Calculated properties

formula  case  theory  remark  E(+2/0) − E$_v$, orthorhombic Hf$_{0.5}$Zr$_{0.5}$O$_2$ [eV]
O vacancy close to the o-Hf$_{0.5}$Zr$_{0.5}$O$_2$(100)/a-SiO$_2$ heterointerface  5.7 Å from interface 2 on the o-Hf$_{0.5}$Zr$_{0.5}$O$_2$ side, site with 2 Hf and 1 Zr neighbours  HISS  one site in one model; the defect moves or rebonds away from this site; the same calculation in HSE06 missed its lab check  5.27